Computed values

1. InGaZnO₄ in the amorphous phase, O atom (neighbours Zn at 2.00 Å (which has 4 O), In at 2.10 Å (5 O), Ga at 2.16 Å (5 O), In at 2.19 Å (5 O); 2.13 Å from the defect) at an O vacancy holding one H (charge +1; as H on metal; the missing O was bonded to 1 In, 2 Ga and 1 Zn; nearest metals Ga at 1.8 Å, Zn at 2.1 Å, In at 2.3 Å, Ga at 2.3 Å and Ga at 3.4 Å): r²SCAN ΔSCF (remark: not checked against measurements; a learned potential made the glass; without the cell's charged background, about 0.2 eV higher per unit of positive charge) core-level O 1s binding-energy shift (relative to its element's mean in the defect-free film) 0.54 eV
2. amorphous SiO₂ bearing 4.1 silicon-bound CH₃ groups per square nanometer, O atom (in C5H2F6O2; bonded to H and C; donating an H bond to O) of reacted hexafluoroacetylacetone (enol) (turned into C6H5F6O2 (with CH3 from the slab, on Si)), surface concentration Γ = 0.69 nm⁻²: HSE06 ΔSCF on r²SCAN+rVV10 geometries (remark: not checked against measurements; one small patch, and a learned potential made the glass; other products may be lower) core-level O 1s binding-energy shift (relative to O bonded to H and C in gaseous Hhfac) -1.85 eV